Simulation summary

crystal & symmetry & theory & remark & formation energy [eV/atom] \\
\hline
tetragonal Ba$_{5}$Se$_{4}$Te & I4/m & WC & doubtful: it includes the strain energy of another functional's geometry & -1.99 \\